## ordered Zr0.5Ti0.5N [P4/mmm], (110)-plane biaxial strain: +1%
PBEsol results
ε_⊥ (normal to the (110) plane): -0.366 %

## Ge2Si [I-4m2], (110)-plane biaxial strain: +1%
r²SCAN results
ε_⊥ (normal to the (110) plane): -0.695 %

## BaCaTi2O6 [P4/mmm], (110)-plane biaxial strain: -2.4%
PBE results
ε_⊥ (normal to the (110) plane): 1.500 %